Calculated properties

With RPBE//rev-vdW-DF2, we obtain for CH₂CH₂I on Mo(110) with 10.7 preadsorbed F atoms per nm² (1.12 nm² cell) (remark: the same calculation in rev-vdW-DF2 missed its lab check on clean surfaces; the layer rearranges into a higher form than its reference, and a lower one may exist; an adsorbed state may be short-lived; the layer has a lower arrangement that the search missed) a formation energy (against CH4(g), HI(g) and H2(g)) of 2.16 eV.
With DD-PBE0 on HSE06 geometries, we obtain for the Y–Ga complex (Y_Zr–Ga_Hf) in hafnium zirconate (space group No. 7) (polar orthorhombic phase, Hf and Zr in alternate (001) planes, charge -1, spin 1/2, about C1 symmetry, nucleus: Hf with 7 O at 2.03 to 2.28 Å, 4.58 Å from the atom with the most spin) (remark: this charge is never the stable one) a net spin on the atom (in its Voronoi cell) of 0.001 electrons.
With LAK on r²SCAN geometries, we obtain for an H atom (neighbours Ga at 1.58 Å (which has 4 O); nearest O at 2.49 and 2.52 Å; H at 2.03 Å) at an O vacancy holding two H (charge 0; as two H on metals; the missing O was bonded to 1 In, 2 Ga and 1 Zn; nearest metals Ga at 2.0 Å, Ga at 2.2 Å, In at 2.3 Å, Zn at 2.8 Å and Ga at 3.4 Å) in amorphous indium gallium zinc oxide with an atomic ratio of In:Ga:Zn = 2:3:1 (remark: such values missed their lab check, which had only other elements; a learned potential made the glass) a quadrupole coupling C_Q of ²H of 0.076 MHz and a field-gradient asymmetry η of 0.04.
Calculations on the reaction Si-O + HBr → Si-Br + H-O of one molecule with one Si-O bond in methyl-terminated OSG (SiCOH) with Me/Si ≈ 0.33 (Si₃₀C₁₀O₅₅H₃₀ cell) (at one 1.63 Å bond picked as typical, with the attacked Si bonded to 3 O and 1 C, and the leaving O to 2 Si at an angle of 144° to the bond) with PBE0-D3(BJ) on r²SCAN+rVV10 geometries (remark: the glass is a bond-switching model; the attacked bond doesn't fully break) yield a calculated gap of the cell at Γ (in the product) of 6.36 eV.
With DFT (r2SCAN), we obtain for the Mg–Ge complex (Mg_Al–Ge_Al) in α-aluminum(III) oxide (charge 0) (remark: such values missed their lab check) an initial-state O 1s binding-energy shift from the perfect crystal (mean over 3 atoms 1.5 Å from the defect's centre) of 0.22 eV, an initial-state O 1s binding-energy shift from the perfect crystal (mean over 3 atoms 2.8 Å from the defect's centre, the lower in value of 2 sorts there) of -0.62 eV and an initial-state O 1s binding-energy shift from the perfect crystal (mean over 3 atoms 2.8 Å from the defect's centre, the higher in value of 2 sorts there) of 0.69 eV.
Calculations on the gas-phase addition Mo((CH3)3CN)2(N(CH3)2)2 + HCl → Mo((CH3)3CNH)((CH3)3CN)(N(CH3)2)2Cl with ωB97X-D3(BJ) yield an activation entropy at 298 K and 1 bar (from separated reactants, singlet path) of -164.1 J/(mol K) and a zero-point contribution to the activation enthalpy (from separated reactants, singlet path) of 2.8 kJ/mol.
With ωB97M-V/C-PCM//B3LYP-D4, we obtain for aqueous H₃O⁺ attack on the Si-O bond of the Si(C₂H₅)(CH₃)₂-OSiH₃ cluster (silylated oxide or low-k film model) by acid hydrolysis (3 further explicit waters, etchant at 1 mol/L, direct path with no adduct) (remark: this method missed its lab check; probably too high, as the hydronium must stay beside the bond) a Gibbs energy of the reactant complex relative to the separated reactants (25 °C) of 39.3 kJ/mol, a Gibbs energy of the transition state relative to the separated reactants (Si-O forms, Si-O breaks and 2 H transfers, 25 °C) of 103.7 kJ/mol and a Gibbs energy of the product complex relative to the separated reactants (25 °C) of 53.9 kJ/mol.
With HSE06 ΔSCF, we obtain for an added O atom (bonded to 2 Si at 1.59 to 1.68 Å with an angle of 138°; 0.8 Å into the Si from the interface) at a Si dangling bond (backed by three Si, a model of the Pb1 centre) with added O (charge +1; 0.8 Å into the Si from the interface) in a stack of SiO2 on Si(001) (remark: atoms' shifts narrowly missed their lab check; one small model of the interface; the defect has rebonded away from its first site; includes this model's interface dipole) a core-level O 1s binding-energy shift (relative to the mean line inside the amorphous SiO2 without the defect) of -0.59 eV.
With DFT (PBEsol), we obtain for the band of the N-H stretch of hydrogen-bonded NH2 bonded to Hf and Si (the higher in wavenumber of 2 such; one mode per cell) at the reacting site before the step N-H* + N-Hf(NH2)3* → (N)2Hf(NH2)2* + NH3 (earlier: HfCl4 binds at N-H and loses Cl as HCl, then NH3 replaces the grafted group's Cl with NH2, releasing HCl (three times)) on β-Si₃N₄(0001) functionalized with NH₂ at 6.0/nm² and NH at 6.0/nm² (1.5 nm² cell) (remark: such values missed their lab check in r2SCAN+rVV10) a harmonic wavenumber of 3119 cm-1.
With r²SCAN with half a core hole, we obtain for an O atom (neighbours Ga at 1.83 Å (which has 4 O), Zn at 2.04 Å (4 O), In at 2.13 Å (5 O), Zn at 2.32 Å (4 O); 2.01 Å from the defect) at an O vacancy (charge +2; the missing O was bonded to 1 In, 1 Ga and 2 Zn; nearest metals Zn at 1.9 Å, In at 2.4 Å, Zn at 2.8 Å, Ga at 2.8 Å and Ga at 3.6 Å) in amorphous indium gallium zinc oxide with an atomic ratio of In:Ga:Zn = 2:1:1 (1 eV broadening, energy scale calibrated to ZnO's measured peak) (remark: such values missed their lab check; a learned potential made the glass; includes a lasting rearrangement of the glass) an onset of the O K-edge absorption (where the cross-section reaches 0.25 Mb) of 532.22 eV, a centroid of the O K-edge absorption (over 528 to 548 eV) of 538.70 eV, a peak energy of the O K-edge absorption (1st of 3 peaks) of 535.5 eV, a peak energy of the O K-edge absorption (2nd of 3 peaks) of 537.6 eV and a peak energy of the O K-edge absorption (3rd of 3 peaks) of 547.0 eV.
With HSE06 on r²SCAN geometries, we obtain for nitrogen interstitial at the 90-degree Si-core basal-plane Shockley partial in carborundum (space group No. 186) (4H polytype, Burgers vector 1/3⟨1-100⟩, line along ⟨11-20⟩, glide plane (0001), core structure: glide set, with the single-period reconstruction, one defect per 12.3 Å of line) (remark: not checked against measurements) a transition level above the bulk valence band (0/-1, in the bulk) of 1.99 eV.
Calculations on the reaction Si-C + HBr → Si-Br + H-C of one molecule with one Si-C bond in organosilicate glass (SiCOH) with CH2 as a quarter of its bridges (modelled as Si32C16O48H32) (at one 1.84 Å bond picked as typical, with the attacked Si bonded to 3 O and 1 C, and the leaving C to 2 H and 2 Si at angles of 110°, 110° and 110° to the bond) with r²SCAN+rVV10 (remark: barely checked against measurements; the glass is a bond-switching model; probably about 0.2 eV too low, to judge by coupled cluster on molecules) yield a transition-state energy (relative to the free gas and the empty glass) of 1.72 eV and an activation barrier (from the molecule's lowest state beside the bond) of 2.23 eV.